DFT results

| formula | symmetry | theory | density [g/cm³] | energy above competing phases [meV/atom] | cohesive energy [eV/atom] | states at Fermi level [per eV per atom] |
|---|---|---|---|---|---|---|
| C2 O1 Th3 | No. 71 | r2SCAN+rVV10 | 11.16 | 4 | 7.59 | 0.40 |